GGA-PBE predicts that a neutral Au vacancy defect (next to 10 Au and 2 Sn) in zeta′-Au5Sn (supercell of 24 atoms) (remark: doubtful: the k-mesh, or the interpolation on it, may be too coarse) has a N(E) within ~0.4 eV of EF of 0.302 states/eV per atom.
GGA-PBE gives CdZn3O4 (Pm, #6) an average electron effective mass of 0.09 mₑ.